Calculated properties

A neutral H vacancy in LaHCl2 (R3m) (28-atom cell) was studied in HISS, where its calculated widest gap near the Fermi level equals 3.799 eV, its calculated gap between filled and empty levels equals 1.776 eV, its net spin moment of the cell equals 1 μB and its largest spin moment on one atom equals 0.066 μB.
Within r2SCAN, neutral antisite Al on the Sc sublattice (Al_Sc) in AlGa₂Sc₂N₅ (C2/m) (periodic cell with 30 atoms) is found to have a calculated widest gap near the Fermi level of 2.263 eV and a calculated gap between filled and empty levels of 2.263 eV.
Neutral antisite Mg on the Ti sublattice (Mg_Ti) in TiMg₂O₄ (Pbam) (periodic cell with 28 atoms) was studied in HSE12s, where its calculated widest gap near the Fermi level equals 3.257 eV, its calculated gap between filled and empty levels equals 0.336 eV, its net spin moment of the cell equals 2 μB and its largest spin moment on one atom equals 0.560 μB.
Within vdW-DF-C09, W4Se3Te5 (P3m1) is found to have a calculated widest gap near the Fermi level of 0.583 eV and a calculated gap between filled and empty levels of 0.583 eV.